{"formula": "cyclic adsorbate cyclo[CH(CH2CH3)CH2CH2CH2CH2CH2] on a Ru(10-11) slab", "xc": "rev-vdW-DF2", "length of the longest C-C bond within the adsorbed species [angstrom]": 1.53, "C–H bond length in the adsorbate [angstrom]": 1.14}
{"formula": "cyclo[CH(SiCl)CHCHCHCH]/Mo3Si(110) adsorption system (Si-terminated surface)", "xc": "rev-vdW-DF2", "length of the longest C-C bond within the adsorbed species [angstrom]": 1.55}
{"formula": "Ru(Me-amd)2(CO)2 adsorbed on Al-terminated RuAl(100)", "case": "Me-amd: N,N'-dimethylacetamidinate", "xc": "rev-vdW-DF2", "length of the longest C-C bond within the adsorbed species [angstrom]": 1.51, "longest Ru-C bond length in the adsorbate [angstrom]": 1.99, "longest C-O bond length in the adsorbate [angstrom]": 1.28}
{"formula": "Ti(HCl)(NH2)Cp adsorbed on N/Ti-terminated TiN(100)", "xc": "rev-vdW-DF2", "remark": "some starts fell apart, so it may be short-lived", "length of the longest C-C bond within the adsorbed species [angstrom]": 1.55, "Ti–Cl bond length in the adsorbate [angstrom]": 2.45, "Cl–H bond length in the adsorbate [angstrom]": 1.41, "Ti–N bond length in the adsorbate [angstrom]": 2.06}